{"formula": "EtSH adsorbed on β-Si3N4(0001) with 6.0 Cl and 6.0 NH per nm²", "case": "coverage 0.67 per nm², intact", "xc": "RPBE-D3//r²SCAN+rVV10", "remark": "not checked against measurements", "adsorption energy (negative if bound) [eV]": -0.28}